Simulation summary

Task: estimate the rev-vdW-DF2 result for the band of the antisymmetric Si-O stretch of O bonded to C and Si (mixed with the skeletal bend at Si bonded to C and three O; 2 modes per cell) at the reacting site after the step O-H* + Si(nPr)(OMe)3 → O-Si(nPr)(OMe)2* + MeOH on SiO₂(101) (α-cristobalite, 4.9 single silanols/nm²) (simulation cell of 1.6 nm²) (remark: the product may have lower forms).
Answer: d_avg of the bonds involved in the stretching mode 1.657 angstrom

Task: estimate the r²SCAN+rVV10 result for the band of the O-H stretch of hydrogen-bonded OH bonded to two Hf (the higher in wavenumber of 2 such; one mode per cell) at the reacting site after the step O-H* + (O)2HfCl2* → (O)3HfCl* + HCl (earlier: HfCl4 binds at O-H and loses Cl as HCl, then the grafted group loses Cl as HCl to another O-H; one surface proton had also moved) on hydroxylated m-HfO₂(001) with 7.6 bridging OH/nm² (simulation cell of 1.1 nm²) (remark: the product may have lower forms).
Answer: d_avg of the bonds involved in the stretching mode 0.979 angstrom, Cartesian IFC between the bonded atoms in the bond direction 41.6 eV/Å² and hydrogen-bonded H···O separation 2.02 angstrom

Task: estimate the r²SCAN+rVV10 result for the band of the antisymmetric Pt-C stretch of CH3 bonded to Pt (2 modes per cell) at the reacting site after the step Pt(MeCp)Me3 → C9H15Pt* + H* (Pt(MeCp)Me3 dissociates at a C-H bond of the ring's methyl) on pristine Ru(0001) (simulation cell of 1.0 nm²) (remark: the product may have lower forms).
Answer: d_avg of the bonds involved in the stretching mode 2.038 angstrom and Cartesian IFC between the bonded atoms in the bond direction 11.1 eV/Å²

Task: estimate the rev-vdW-DF2 result for the band of the free N-H stretch of hydrogen-bonded NH2 bonded to Hf and Si (one mode per cell) at the reacting site after the step N-HfCl2(NH2)* + NH3 → N-HfCl(NH2)2* + HCl (earlier: HfCl4 binds at N-H and loses Cl as HCl, then NH3 replaces the grafted group's Cl with NH2, releasing HCl) on NH₂/NH-terminated β-Si₃N₄(0001) (6.0 NH₂ nm⁻², 6.0 NH nm⁻²) (simulation cell of 1.5 nm²) (remark: the product may have lower forms).
Answer: d_avg of the bonds involved in the stretching mode 1.029 angstrom